First-principles data

Q: What does DFT-r2SCAN give for monoclinic Al<sub>5</sub>Co<sub>4</sub>Si (space group C2/m, monoclinic)?
A: The volume is 12.9 Å³/atom.

Task: estimate the r2SCAN+rVV10 result for hexagonal gallium(II) sulfide (0001)/c-BN(110).
Answer: work of separation 0.269 J/m², shortest distance across 3.34 Å and interface dipole 0.0534 eV